GGA-PBEsol predicts that anatase TiO2 [I41/amd] ((001) biaxial strain, ε = +1%) has a static dielectric constant of 60. Experiment gives unstrained TiO2 (anatase, I41/amd) a static permittivity of 30.
HSE06+D3 gives GeH2Br2 [C2/c] a volume of 25 Å³/atom.
HSE06 hybrid DFT gives kesterite Cu2ZnSnS4 ((110) biaxial strain, ε = +2.4%) a lattice constant c of 11.13 Å, a density of 4.385 g/cm³, a mean distance to the nearest neighbour of 2.364 Å, a shortest distance from Sn to its first shell of neighbours of 2.425 Å and a longest distance from Sn to its first shell of neighbours of 2.438 Å. In the lab, unstrained Cu2ZnSnS4 (tetragonal, I-4) shows c = 10.846 Å and a density of 4.49 g/cm³ (directly measured density).
MACE-MPA-0 (machine-learned potential) gives MnGa2Al6 [P-62m] (-2% uniaxial strain along [0001]) an energy relative to the unstrained cell of 0.916 meV/atom and a uniaxial stress, positive in tension of -0.970 GPa.
revTPSS gives BaRuPF [P4/nmm] (-1% uniaxial strain along [100]) a density of states within about 0.2 eV of the Fermi level of 0.263 states/eV per atom.
GGA-PBEsol predicts that ordered SnCdSe0.25S0.25Te1.5 [P-1] (using the Sn4Ge4SeSTe6 cell parameters) has a density of states within about 0.4 eV of the Fermi level of 0.201 states/eV per atom.
MS-B86bl predicts that Cs2VCl5Br [I4mm] has a calculated band gap of 0.0 eV.
DFT-LDA gives Fe5Si [P-3m1] (+1% biaxial (0001) strain at constant perpendicular cell length) a density of states within about 0.2 eV of the Fermi level of 0.984 states/eV per atom, a spin polarisation near the Fermi level of 3.73 % and a largest spin moment on one atom of 2.291 μB.
r2SCAN meta-GGA gives Mn2Fe2Pd3 [Imm2] (remark: doubtful: it relaxed to a cell whose proportions differ from the given one's by over 8%) a net magnetic moment of 2.1 μB/atom.
r2SCAN meta-GGA predicts that ordered Hf0.5Ti0.5PdGe2 [P4mm] has a density of states within about 0.2 eV of the Fermi level of 0.578 states/eV per atom, a shear modulus (Hill average) of 67.37 GPa, a Young's modulus (Hill average) of 172.2 GPa, an elastic constant C11 of 205.0 GPa, an elastic constant C12 of 109.1 GPa and an elastic constant C13 of 86.22 GPa.
MACE-MPA-0+D3(BJ) (machine-learned potential) predicts that SrSn3Ti4O12 [Amm2] (at 12 GPa) has a volume of 12 Å³/atom.
GW (G0W0 from PBE) predicts that BaPd2S4 [P21/m] (+1.6% biaxial strain in the (001) plane, other dimensions held) has a calculated smallest direct gap of 1.772 eV.
DFT-LDA gives Mo6SnSi [P4/mmm] a calculated band gap of 0.0 eV.
MACE-MPA-0 (machine-learned potential) gives FeIr4AgGa2 [P4/mmm] (remark: doubtful: it relaxed to a cell whose proportions differ from the given one's by over 8%) an elastic constant C44 of 93.62 GPa, a Poisson's ratio (Hill average) of 0.389, a longitudinal speed of sound in a polycrystal of 4.415 km/s, a transverse speed of sound in a polycrystal of 1.881 km/s and an elastic Debye temperature of 258.9 K.
GGA-PBEsol gives Y2Sc2BiSe3 [Cmmm] a formation energy of -1.5 eV/atom.
MACE-MPA-0 (machine-learned potential) predicts that Co5Pt4Ni [P3m1] has a formation energy of 0.0 eV/atom.
SevenNet-l3i5 (machine-learned potential) predicts that LiSr2CuO4 [P4/mmm] (using the LiSr2AgO4 cell parameters) has a bulk modulus of 65 GPa.
RPA@r2SCAN gives TiTaGaC [P-3m1] a formation energy of -0.7 eV/atom.
rev-vdW-DF2 predicts that Mn2CoS2O4 [Cm] (+1.6% uniaxial strain along [010]) has a net magnetic moment of 0.6 μB/atom.
HSE06 hybrid DFT predicts that ordered Mg0.25Cd0.75Se0.75Te0.25 [Pmm2] ((001) biaxial strain, ε = -0.5%) has a density of states within about 0.2 eV of the Fermi level of 0.036 states/eV per atom.
DFT-LDA gives AuCuSb [F-43m] a density of states within about 0.2 eV of the Fermi level of 0.321 states/eV per atom and a mean Fermi velocity of 9.757 10⁵ m/s.
r2SCAN meta-GGA predicts that face-centered cubic Al (under +3.38% shear between [001] and [110]) has a mean distance to the nearest neighbour of 2.791 Å, a shortest distance from Al to its first shell of neighbours of 2.791 Å and a longest distance from Al to its first shell of neighbours of 2.858 Å.
AM05 predicts that RbNa2Au3BiP [R3m] has a calculated smallest direct gap of 0.592 eV.
GGA-PBEsol predicts that Fe5B2 [C2/c] has a bulk modulus of 229 GPa.
r2SCAN+SOC gives ZnAlPSe [R3m] a formation energy of -0.8 eV/atom.
DD-PBE0 gives C4H12Si [Pnma] (P = 2 GPa) a calculated smallest direct gap of 9.643 eV.
r2SCAN meta-GGA predicts that Co4Au5 [I4/mmm] (remark: doubtful: it includes the strain energy of another functional's geometry) has a formation energy of 0.2 eV/atom.
MACE-MPA-0 (machine-learned potential) predicts that LaGaOSe2 [P4/nmm] (remark: without LO-TO splitting) has a highest zone-center phonon frequency of 436 cm-1.
HSE06 hybrid DFT predicts that B4NP2Sb [Pm] has a density of states within about 0.2 eV of the Fermi level of 0.025 states/eV per atom.
GGA-PBEsol gives LiFe3C [Pm-3m] an elastic constant C44 of 66.50 GPa, a largest spin moment on one atom of 1.749 μB, a Poisson's ratio (Hill average) of 0.301, a longitudinal speed of sound in a polycrystal of 7.271 km/s, a transverse speed of sound in a polycrystal of 3.877 km/s and an elastic Debye temperature of 590.6 K.
r2SCAN+rVV10 predicts that Ta4ReTe10 [Cm] (+1% biaxial strain in the (001) plane) has a density of states within about 0.4 eV of the Fermi level of 0.471 states/eV per atom, an energy relative to the unstrained cell of 1.385 meV/atom and a mean in-plane stress, positive in tension of 0.861 GPa.
r2SCAN meta-GGA gives SrNiPdSi [P-3m1] a density of 5.896 g/cm³, a mean distance to the nearest neighbour of 2.549 Å, a lattice constant a of 4.128 Å, a lattice constant c of 10.72 Å and a shortest distance from Pd to another atom of 2.458 Å.